Calculated properties

| Crystal | Space group | System | Functional | Remark | Result |
|---|---|---|---|---|---|
| RuSi | Pm-3m, #221 | in hydrostatic tension | DFT (r2SCAN) | past the first instability in r2SCAN | stiffness of the softest long-wavelength acoustic wave (at 6% mean linear strain) 8.6 GPa; stiffness of the softest long-wavelength acoustic wave (at 8% mean linear strain) -5.2 GPa; stiffness of the softest long-wavelength acoustic wave (at 12% mean linear strain) -26.2 GPa |
| NH2 adsorbed on bare zinc-blende ZnS(110) | - | coverage 0.82 per nm², intact | HSE06-D3//r²SCAN+rVV10 | the same calculation in r2SCAN+rVV10 missed its lab check | adsorption energy (negative if bound) -1.10 eV |
| reaction FeCl(CO)3(g) + e⁻ → Fe(CO)3⁺(g) + Cl⁻(g) + e⁻ | - | - | CCSD(T)//ωB97X-D3(BJ) | not checked against measurements; some of this molecule's thresholds have a large triples correction; a ground state's spin is unsure | thermochemical threshold energy at 0 K 7.24 eV |
| hexagonal La2O3 | P-3m1, #164 | Ge_La defect, net spin 1 μB at charge 0 and 0 μB at charge -1, in a metastable form at charge 0 | hybrid DFT (HSE06) | one charge is never the lowest (negative U); the host also self-traps holes; such barriers missed their lab check, and real ones can be far lower | Marcus capture barrier (hole capture at charge -1) 0.23 eV |
| amorphous In-Ga-Zn oxide (In:Ga:Zn = 2:1:2) | - | Ga atom (bonded to 4 O; 3.10 Å from the defect) at interstitial H (charge -1; as H on metal; nearest metals Zn at 1.7 Å, Ga at 2.0 Å, Zn at 2.0 Å, Ga at 3.1 Å and Zn at 3.2 Å) | DFT (r2SCAN) | such values missed their lab check; a learned potential made the glass; usually not the lowest form at this charge | quadrupole coupling C_Q of ⁷¹Ga -7.2 MHz; field-gradient asymmetry η 0.87 |
| amorphous indium gallium zinc oxide with an atomic ratio of In:Ga:Zn = 1:2:1 | - | Ga atom (with a share of the trapped electrons; neighbours O at 1.89, 1.95 and 1.96 Å; nearest metal Ga at 2.49 Å; 2.61 Å from the defect) at interstitial H (charge -1; as a hydroxyl; nearest metals Zn at 2.3 Å, Ga at 2.6 Å, In at 2.7 Å, In at 2.7 Å and In at 2.8 Å) | DFT (r2SCAN) | not checked against measurements; a learned potential made the glass; metals trap two of the electrons, and in HSE06 such forms are almost never as stable as charge +1; includes a lasting rearrangement of the glass; without the cell's charged background, about 0.2 eV higher per unit of positive charge; with the core hole its sign may differ | initial-state Ga 1s binding-energy shift (relative to its element's mean in the defect-free film) 0.42 eV; initial-state Ga 1s binding-energy shift (relative to the same atom without the defect) 0.60 eV |
| Ta2NiSe7 | C2/m | r2SCAN structure, axes b < a < c | hybrid DFT (HSE06) | without dispersion, so weakly bound layers or chains may lie too far apart; its Fermi surface is small, so slight doping could change this greatly | product ρλ of resistivity and mean free path (constant mean free path, from the conductivity's mean over directions) 215 ×10⁻¹⁶ Ω m² |
| N-terminated ε-TaN(10-11) surface with one N atom of its top plane replaced by H | - | H sits at the side of the vacancy, whose formation is included | RPBE on rescaled rev-vdW-DF2 geometries | the same calculation in rev-vdW-DF2 missed its lab check on pure metals | substitution energy (H taken from gaseous ½ H2, N returned to gaseous NH3 minus 3/2 H2) 1.20 eV; segregation energy (from the like site 4.8 Å deep, negative if this site is favored) -1.25 eV |